Computed values

Task: estimate the GGA-PBEsol result for Cu2TlTe2 (I4/mmm) (+1% biaxial strain in the (001) plane).
Answer: mean density of states in a window of roughly ±0.2 eV centred on E_F 0.360 states/eV per atom

Q: What does GGA-PBEsol give for Pb2TiTaO6 (#123) (ε = +1% along [100], all other strain components zero)?
A: The average nearest-neighbour interatomic distance is 2.138 Å, the shortest Pb–neighbor distance in the first coordination shell is 2.692 Å and the longest Pb–X distance (X = first-shell neighbor) is 2.972 Å.

Q: What does r²SCAN give for AlB5N4Sb2 (#8) (remark: doubtful)?
A: The mean density of states in a window of roughly ±0.4 eV centred on E_F is 0.064 states/eV per atom.

Q: What does GGA-PBE give for Zn2HfSnO6 (#146)?
A: The cell volume per atom is 12 Å³ per atom.